{"compound": "EuNbN2", "space_group": "R-3m", "method": "PBEsol", "isochoric thermal pressure coefficient γ_V at room temperature calculated with PBEsol [MPa/K]": 5.41}
{"compound": "ScHfBTe", "space_group": "P6_3mc", "method": "r2SCAN", "volumetric mass density [g/cm3]": 7.77, "energy relative to competing phases [meV atom⁻¹]": 231, "E_coh per atom [eV/atom]": 5.55, "density of states at the Fermi level [per eV per atom]": 0.23}
{"compound": "Pb(SCN)Cl", "space_group": "P-1", "method": "r2SCAN", "remark": "without LO-TO splitting", "top zone-centre optical mode [cm⁻¹]": 2051}
{"compound": "LiPb2InSe4", "space_group": "C2/m", "method": "derived from perturbation theory for the dielectric response (r2SCAN)", "largest principal refractive index": 3.53, "average Born effective charge of In [e]": 4.75}
{"compound": "Se5S", "space_group": "P2/c", "method": "HSE06", "calculated minimum vertical gap between the valence and conduction bands [eV]": 1.25}
{"compound": "NbV2", "space_group": "Fd-3m", "method": "r2SCAN", "ΔH_f [eV/atom]": -0.05}
{"compound": "BiAsTeSe2", "space_group": "P3m1", "method": "r2SCAN+D4", "ΔH_f [eV/atom]": -0.23}
{"compound": "Li2BeBrCl3", "space_group": "R-3", "method": "r2SCAN", "calculated band-gap energy [eV]": 5.53}